WC gives ZnAg2 in I4/mmm ((100)-plane biaxial strain: +2.4%) a density of states within about 0.2 eV of the Fermi level of 0.285 states/eV per atom and a mean Fermi velocity of 11.57 10⁵ m/s.
r2SCAN predicts that Cu2PtMg3 in P4/mmm has a density of states within about 0.2 eV of the Fermi level of 0.306 states/eV per atom, a Drude plasma energy (mean over directions) of 7.575 eV, a Drude plasma energy (in the basal plane) of 7.836 eV, a Drude plasma energy (along c) of 7.025 eV, a resistivity times mean free path, ρλ (mean over directions) of 8.981 10⁻¹⁶ Ω m² and a resistivity times mean free path, ρλ (in the basal plane) of 8.162 10⁻¹⁶ Ω m².
HSE06 predicts that Al4Cu2Ag in Cmmm has a density of states within about 0.2 eV of the Fermi level of 0.243 states/eV per atom.
GFN1-xTB (tight binding) gives Si3C in P-3m1 (ε_[11-20] = +3%, uniaxial) a density of states within about 0.2 eV of the Fermi level of 0.127 states/eV per atom, an energy relative to the unstrained cell of 6.575 meV/atom and a uniaxial stress, positive in tension of 4.322 GPa.
LDA (VWN) predicts that Heusler VNi2Sn in Fm-3m has a density of states within about 0.2 eV of the Fermi level of 1.221 states/eV per atom, a mean Fermi velocity of 1.933 10⁵ m/s, a spin polarisation near the Fermi level of 45.75 % and a largest spin moment on one atom of 0.507 μB.
WC predicts that TaYN2 in P63/mmc (in the ScTaN2 lattice) has a density of states within about 0.2 eV of the Fermi level of 0.034 states/eV per atom.
PBEsol gives Nb2Ta2C3 in R3m a density of states within about 0.2 eV of the Fermi level of 0.376 states/eV per atom, a shear modulus (Hill average) of 136.4 GPa, a Young's modulus (Hill average) of 352.9 GPa, an elastic constant C11 of 514.1 GPa, an elastic constant C12 of 173.8 GPa and an elastic constant C13 of 170.1 GPa.
HISS predicts that Ti2Hf in P-62m has a density of states within about 0.2 eV of the Fermi level of 0.494 states/eV per atom.
LDA predicts that GaIrMn in I4mm (remark: not the ground state) has a density of states within about 0.2 eV of the Fermi level of 0.836 states/eV per atom, a mean Fermi velocity of 2.538 10⁵ m/s, a spin polarisation near the Fermi level of 30.34 % and a largest spin moment on one atom of 1.163 μB.
r2SCAN+SOC predicts that MgSn2ZnTe4 in C2/m has a density of states within about 0.2 eV of the Fermi level of 0.162 states/eV per atom.
OFR2 predicts that GaPt2TiCa in I-4m2 has a density of states within about 0.2 eV of the Fermi level of 0.861 states/eV per atom.
PBEsol+U gives Mn3Ti2Lu in P4/mmm a density of states within about 0.2 eV of the Fermi level of 0.974 states/eV per atom, a spin polarisation near the Fermi level of -68.81 % and a largest spin moment on one atom of 1.463 μB.
PBEsol predicts that MoTi2Cd in P4/mmm (in the MgTi2Mo lattice) has a density of states within about 0.2 eV of the Fermi level of 0.971 states/eV per atom, a mean Fermi velocity of 2.965 10⁵ m/s, a Drude plasma energy (mean over directions) of 4.011 eV, a Drude plasma energy (in the basal plane) of 3.972 eV, a resistivity times mean free path, ρλ (mean over directions) of 10.57 10⁻¹⁶ Ω m² and a resistivity times mean free path, ρλ (in the basal plane) of 10.44 10⁻¹⁶ Ω m².
r2SCAN predicts that CoV in P21/m has a density of states within about 0.2 eV of the Fermi level of 0.871 states/eV per atom and a mean Fermi velocity of 3.065 10⁵ m/s.
PBEsol+SOC predicts that half-Heusler PtMgSb has a density of states within about 0.2 eV of the Fermi level of 0.399 states/eV per atom and a mean Fermi velocity of 7.687 10⁵ m/s.
r2SCAN+rVV10 predicts that Co4Rh in R-3m has a density of states within about 0.2 eV of the Fermi level of 0.880 states/eV per atom, a spin polarisation near the Fermi level of -67.82 % and a largest spin moment on one atom of 2.042 μB.
vdW-DF3-opt2 gives Zr2InN in P63/mmc (+1% biaxial strain in the (11-20) plane) a density of states within about 0.2 eV of the Fermi level of 0.419 states/eV per atom.
r2SCAN gives V2HfCN2 in I4mm a density of states within about 0.2 eV of the Fermi level of 0.531 states/eV per atom, a Drude plasma energy (mean over directions) of 5.558 eV, a Drude plasma energy (in the basal plane) of 6.752 eV, a Drude plasma energy (along c) of 1.228 eV, a resistivity times mean free path, ρλ (mean over directions) of 7.748 10⁻¹⁶ Ω m² and a resistivity times mean free path, ρλ (in the basal plane) of 5.260 10⁻¹⁶ Ω m².
optB86b-vdW predicts that Ga2NiFe5 in I4/mmm ((100)-plane biaxial strain: -3%) has a density of states within about 0.2 eV of the Fermi level of 0.783 states/eV per atom, a spin polarisation near the Fermi level of -35.08 % and a largest spin moment on one atom of 2.312 μB.
r2SCAN gives GaZn2Zr2Ge in P-6m2 a density of states within about 0.2 eV of the Fermi level of 0.270 states/eV per atom, a Drude plasma energy (mean over directions) of 3.727 eV, a Drude plasma energy (in the basal plane) of 2.184 eV, a Drude plasma energy (along c) of 5.669 eV, a resistivity times mean free path, ρλ (mean over directions) of 22.37 10⁻¹⁶ Ω m² and a resistivity times mean free path, ρλ (in the basal plane) of 56.05 10⁻¹⁶ Ω m².
WC predicts that hexagonal close-packed Mg (ε_[11-20] = -3.6%, uniaxial) has a density of states within about 0.2 eV of the Fermi level of 0.398 states/eV per atom, a mean Fermi velocity of 9.423 10⁵ m/s, a Drude plasma energy (mean over directions) of 7.738 eV, a resistivity times mean free path, ρλ (mean over directions) of 9.796 10⁻¹⁶ Ω m² and a uniaxial stress, positive in tension of -2.248 GPa.
HSE06 predicts that RhRu2 in P63/mmc has a density of states within about 0.2 eV of the Fermi level of 0.785 states/eV per atom.
mBEEF gives Ga3AlN3As in Pm (+2.4% biaxial strain in the (001) plane) a density of states within about 0.2 eV of the Fermi level of 0.031 states/eV per atom.
HSEsol predicts that C54-TiSi2 (+1.6% biaxial strain parallel to (100), zero out-of-plane strain) has a density of states within about 0.2 eV of the Fermi level of 0.299 states/eV per atom.
r2SCAN predicts that Ir2BaSb2 in I4/mmm has a density of states within about 0.2 eV of the Fermi level of 0.514 states/eV per atom, a shear modulus (Hill average) of 35.80 GPa, a Young's modulus (Hill average) of 92.64 GPa, an elastic constant C11 of 148.4 GPa, an elastic constant C12 of 59.72 GPa and an elastic constant C13 of 53.09 GPa.
LDA predicts that Zr3SiC in Pm-3m has a density of states within about 0.2 eV of the Fermi level of 0.737 states/eV per atom.
PBEsol gives CuAgCaSi2 in I-4m2 (at 3 GPa) a density of states within about 0.2 eV of the Fermi level of 0.274 states/eV per atom.
r2SCAN predicts that AlGaTe3 in R32 has a density of states within about 0.2 eV of the Fermi level of 0.099 states/eV per atom, a shear modulus (Hill average) of 18.52 GPa, a Young's modulus (Hill average) of 49.99 GPa, an elastic constant C11 of 88.93 GPa, an elastic constant C12 of 47.97 GPa and an elastic constant C13 of 31.99 GPa.
HSE06 gives NbTiHfC3 in I4mm a density of states within about 0.2 eV of the Fermi level of 0.190 states/eV per atom.
AM05 gives ordered Sn0.25Si0.25Ge0.5 in R3m (+3% biaxial strain parallel to (0001), zero out-of-plane strain) a density of states within about 0.2 eV of the Fermi level of 0.060 states/eV per atom, an energy relative to the unstrained cell of 20.19 meV/atom and a mean in-plane stress, positive in tension of 3.952 GPa.
BLYP predicts that Pt5Mg in Cmmm (ε_[100] = -0.75%, uniaxial) has a density of states within about 0.2 eV of the Fermi level of 0.832 states/eV per atom.
r2SCAN gives Au2YSi2 in I4/mmm (sheared by +2.25% between the [110] and [001] axes) a density of states within about 0.2 eV of the Fermi level of 0.224 states/eV per atom, an energy relative to the unstrained cell of 1.859 meV/atom and a shear stress of 1.465 GPa.